Computed values

We ran HSEsol on rhombohedral Au₃Mo (R3̄m, no. 166) and found that its lowest zone-centre optic mode frequency (negative when imaginary) is 40.94 cm⁻¹.
We ran HSEsol on rhombohedral BiIn₂Se (R3̄m, no. 166) (on the lattice of In2BiTe) and found that its average DOS within approximately ±0.2 eV of the Fermi level is 0.353 states/eV per atom and its average vF is 10.01 10⁵ m/s.
When tetragonal CdMgSe₂ (P4̄m2, no. 115) is calculated with HSE06, the ρ_calc is 4.431 g/cm3, the average nearest-neighbor distance is 2.607 angstrom, the a-axis length is 4.284 angstrom, the unit-cell edge length c is 12.03 angstrom and the average nearest-neighbor distance at the 4-coordinate Se site is 2.618 angstrom.
When rhombohedral Ni₂PtGe₄ (R3̄m, no. 166) is calculated with PET-OMat-S (machine-learned potential), the lowest zone-centre optic mode frequency (negative when imaginary) is 73.38 cm⁻¹.